r2SCAN ΔSCF predicts that a Zn atom (neighbours O at 1.88, 1.92, 2.06 and 2.08 Å; nearest metal Zn at 3.03 Å; 2.51 Å from the defect) at interstitial H (charge +1; as a hydroxyl; nearest metals Zn at 2.5 Å, Ga at 2.5 Å, In at 2.6 Å, In at 3.4 Å and In at 3.4 Å) in InGaZnO4 with an amorphous structure (remark: not checked against measurements; a learned potential made the glass; without the cell's charged background, about 0.2 eV higher per unit of positive charge) has a core-level Zn 2p binding-energy shift (relative to its element's mean in the defect-free film) of 0.02 eV.
PBEsol ΔSCF on r2SCAN+rVV10 geometries gives a surface O atom (bonded to H and Si, and to La of the adsorbate; 0.1 Å above the adsorbate-free surface's top heavy atom) beside intact adsorbed La(iPrCp)3 on α-cristobalite SiO2(101) surface with 4.9 single silanol groups per nm² (adsorbate coverage of 0.61 per nm²) (remark: its lab check passed, but had no case like this) a core-level O 1s binding energy (from the vacuum level of the adsorbate-free surface, calibrated to one measured line) of 538.53 eV and a core-level O 1s binding-energy shift (relative to the substrate's own line) of 0.59 eV.
DD-r2SCAN gives the antimony-vacancy pair (Sb_{Si}–v_{Si}) in diamond cubic Si (total magnetic moment 0 μB for q = +1 and 1 μB for q = 0) (remark: the spin is unsure) a transition level above valence band (+1/0) of 0.16 eV and a transition level below conduction band (+1/0) of 0.99 eV.
optB88-vdW//r2SCAN+rVV10 predicts that the reaction [C5H14NSi]* + Ti(NMe2)4 → NMe2* + [C5H14NSi]Ti(NMe2)3* (Ti(NMe2)4 = tetrakis(dimethylamido)titanium) at a full inhibitor layer of (dimethylamino)trimethylsilane (bound by SiMe3(NMe2) → SiC5H14N* + ½ H2; 1.9 per nm²) on Ru(0001) (clean surface) (1.57 nm² supercell) (remark: not checked against measurements) has a reaction energy (from the separated reactants to the adsorbed products) of -0.04 eV.
RPBE on r2SCAN geometries gives Au substituting for Ti in amorphous Ti42C17N41 (averaged over sites) (remark: not checked against measurements; a learned potential made the glass) a substitution energy (against bulk Au and bulk Ti) of 4.95 eV.
r2SCAN+rVV10 on rescaled r2SCAN geometries gives S bound to the Co vacancy in CoAl [Pm-3m, #221] (8 Al and 6 Co around S, counting Co vacancy formation relative to pure Co, S supplied by H2S with loss of H2) (remark: not checked against measurements; run without spin, though r2SCAN would give the crystal moments) a solution energy (without zero-point energy) of 3.41 eV and a solution energy (with zero-point energy from r2SCAN) of 3.30 eV.
r2SCAN+rVV10 gives the etch step (*N)3SiF + HF(g) → (*N)2SiF2 + *NH (HF breaking the Si-N back bond) on amorphous Si3N4 with F and NH surface densities of 4.3 and 4.3 nm⁻², respectively (cleavage of the 1.80 Å bond of the Si initially coordinated by F at 1.58 Å and N at 1.73, 1.77 and 1.80 Å, cell area 1.16 nm²) (remark: one patch of a glass that a learned potential made; one site of one small amorphous model; the surface is metastable, as it has a lower form) a zero-point correction to the activation barrier (from the adsorbed state) of -0.07 eV, a zero-point correction to the transition-state energy (relative to the separated reactants) of 0.01 eV and a zero-point correction to the adsorption energy before reaction of 0.07 eV.
RPBE//rev-vdW-DF2 predicts that the H-transfer step from adsorbed SiH3N(CH3)2 to the Mo(321) surface, SiH3N(CH3)2* → SiH2N(CH3)2* + H* (remark: not checked against measurements) has a reaction energy (each species adsorbed separately) of -0.83 eV.
r2SCAN gives Mn5Si3-type Zr5Si3 [P63/mcm, #193] (geometry optimized at the r²SCAN level) a mean Fermi velocity of 4.17 ×10⁵ m/s.
r2SCAN ΔSCF on r2SCAN+rVV10 geometries predicts that a Cl atom (in ClMoO2; bonded to Mo; accepting an H bond from O) of the adsorbed product of the step O-H* + MoO2Cl2 → O-MoO2Cl* + HCl on monoclinic HfO2(001) hydroxylated to 7.6 bridged OH groups/nm² (adsorbate coverage of 0.95 per nm²) (remark: its lab check passed, but had no case like this; the product may have lower forms) has a core-level Cl 2p3/2 binding energy (from the vacuum level of the adsorbate-free surface, calibrated to one measured line) of 203.67 eV.
rev-vdW-DF2 predicts that solid Ga(C5H13N3)H3 (C5H13N3 has SMILES CN(C)C(=N)N(C)C) (molecular crystal in the P21/c structure, primitive cell of 4 formula units) has a density of 1.361 g/cm³ and a lattice constant along the unique axis of 9.748 Å.
r2SCAN+rVV10 gives a dangling bond on an N atom bonded to two Si, near Si3N4/polar-Al0.25Ga0.75N interfaces (4.8 Å into the amorphous Si3N4 from interface 2, the N face, (000-1), of Al0.25Ga0.75N against Si3N4, total charge 0, reaction: N• + H2 → N-H + H) (remark: one path at one site in one model; not checked against measurements) an energy of the initial state relative to the neutral dangling bond alone and H2 in the gas of 0.30 eV, an energy of the transition state relative to the neutral dangling bond alone and H2 in the gas of 0.35 eV, an energy of the final state relative to the neutral dangling bond alone and H2 in the gas of -0.06 eV and a reaction energy from separated reactants to separated products of -0.03 eV.
LAK on r2SCAN geometries predicts that an O atom (bonded to 3 In and 1 Ga at 1.92 to 2.41 Å) in amorphous In-Ga-Zn oxide (In:Ga:Zn = 5:1:3) (defect-free, quenched sample 3) (remark: such values missed their lab check; a learned potential made the glass) has a quadrupole coupling C_Q of ¹⁷O of -1.96 MHz.
r2SCAN+rVV10 predicts that the reaction Hf* + F* + Hacac(g) → Hf(acac)* + HF(g) at the added Hf atom (originally bonded to 6 F) on HfF4 (100) with one HfF4 unit added (1.52 nm² surface cell) (remark: not checked against measurements) has a reaction energy of the ligand's uptake of -1.03 eV.
DD-RSH-CAM predicts that sulfur substituting for fluorine (S_{F}) in sellaite (MgF2) has a distance from the S atom to its nearest neighbour, F (charge +1) of 1.69 Å, a displacement of the S atom from the lattice site (charge +1) of 0.29 Å, a distance from the S atom to its nearest neighbour, Mg (charge 0) of 2.29 Å, a displacement of the S atom from the lattice site (charge 0) of 0.11 Å, a distance from the S atom to its nearest neighbour, Mg (charge -1) of 2.27 Å and a displacement of the S atom from the lattice site (charge -1) of 0.59 Å.
collision-limit rate theory on PW6B95-D3(BJ)//ωB97X-D3(BJ) predicts that gas-phase ligand exchange between AlH(CH3)2 and Zn(C2H5)2 to form Al(C2H5)(CH3)2 and ZnH(C2H5) (remark: not checked against measurements; no saddle was found, and the real rate may be far lower) has a log10 of an upper bound on the rate constant in cm³ molecule⁻¹ s⁻¹ (100 °C, high-pressure limit) of -9.5, a log10 of an upper bound on the rate constant in cm³ molecule⁻¹ s⁻¹ (200 °C, high-pressure limit) of -9.4, a log10 of an upper bound on the rate constant in cm³ molecule⁻¹ s⁻¹ (300 °C, high-pressure limit) of -9.4 and a log10 of an upper bound on the rate constant in cm³ molecule⁻¹ s⁻¹ (400 °C, high-pressure limit) of -9.3.